| formula | symmetry | case | theory | remark | average electron effective mass [m₀] |
|---|---|---|---|---|---|
| SbGaO3 | P4mm | - | rev-vdW-DF2 | - | 0.37 |
| Zn3HgS3Te | P3m1 | - | DFT (r2SCAN) | doubtful: the gap is so narrow that the bands may be inverted | 0.11 |
| C22H12S4 | P-1 | at 1 GPa | HSE06+D3 | doubtful | 3.23 |
| Zn2Be2HgSTe4 | P1 | - | DFT (r2SCAN) | - | 0.17 |
| MgCuAgI4 | Aem2 | - | DFT-PBEsol | - | 0.22 |
| V3Ta3N10 | Amm2 | - | DFT-PBEsol | - | 0.48 |
| TiSiC2 | P63mc | on the lattice of HfSiC2 | GLLB-SC | - | 0.88 |
| Cs2GeClBr3 | Immm | -2% biaxial strain in the (001) plane | vdW-DF-C09 | - | 0.17 |